Simulation summary

We ran HSE06 on a Ge vacancy near the interface of SiO2 on Si0.5Ge0.5(001) strained to Si (6.2 Å into the Si0.5Ge0.5 from interface 2, at a site bonded to 2 Ge + 2 Si) (remark: one site in one model; one charge is only metastable; a nearby site is lower; a lower state of another sort isn't counted; not converged with the cell's size; this method missed its lab check) and found that its (-2/-3) charge transition level above the VBM of Si₀.₅Ge₀.₅ is 1.25 eV, its thermodynamic transition level (-2/-3), energy below the conduction band edge of Si₀.₅Ge₀.₅ is -0.52 eV, its ε(-2/-3) − E_VBM, a-SiO₂ is 5.95 eV and its (-2/-3) charge transition level below the CBM of amorphous SiO₂ is 1.53 eV.